Compound  Symmetry  Case  Method  Remark  E_vac − E_VBM [eV]  expt.
(11-20)-oriented InBNSb surface  P3m1  3.6 Å thick layer  rev-vdW-DF2  -  4.54  -
PbSnBr4  C2/m  sheet, 1 layer  HSE06@PBE  -  7.03  -
Sc2AlN3  C2/m  (001) surface, 17.7 Å film  PBE  -  3.57  -
(100)-oriented ordered Ga0.2Al0.8P surface  I-4  17.3 Å thick layer  PBE  -  5.56  -
alpha-quartz SiO2  P3121  (0001) surface, 9.1 Å film  PBE+D3  -  8.43  SiO2 (amorphous): ionisation energy 9.4 eV
WSSe  -  point defect Cr_{W} in a sheet, 14.3% Cr substitution  LAK  doubtful  5.18  -
In3Se2S  -  sheet  PBEsol  doubtful  6.02  -
(010)-oriented ordered Zr0.5Hf0.5O2 surface  Pmmn  5.3 Å thick layer  r2SCAN  -  4.94  -